Simulation summary

Calculations on the reaction Hf(NH)F* → HfNF* + H* on Hf/N-terminated HfN(100) with rev-vdW-DF2 (remark: the barrier may be too low, as DFT didn't follow the whole path) yield a N-H distance in the transition state (breaking bond) of 1.50 Å, a magnitude of the transition state's imaginary frequency (rigid slab) of 1256 cm-1, a net Bader charge on the adsorbate in the transition state of -0.83 e and a zero-point correction to the forward barrier of -0.12 eV.